{"compound": "Fe7Ni2", "space_group": "P-31m, No. 162", "method": "r²SCAN+rVV10", "volume [Å³ per atom]": 11.6}
{"compound": "HfWSi", "space_group": "P-62m, No. 189", "method": "PBEsol", "volume [Å³ per atom]": 16.1}